Calculated properties

r2SCAN+rVV10//rev-vdW-DF2 predicts that the loss of one H atom from adsorbed CH2 to the Ir(100) surface, leaving CH* and H* (remark: the same calculation in rev-vdW-DF2 missed its lab check) has a barrier height from the adsorbed reactant to the transition state of 0.20 eV.